PET-OMAD-S (machine-learned potential) gives ordered Hf0.5Zr0.5TiNbN3 (space group No. 156) (superlattice, 1/1 stacking) a heat of formation of -1.69 eV atom⁻¹.